{"formula": "(011̄2)-oriented La₇Ti₈O₂₄ surface", "sg": "R32, rhombohedral", "xc": "DFT (r2SCAN)", "γ_surf [J m-2]": 1.29}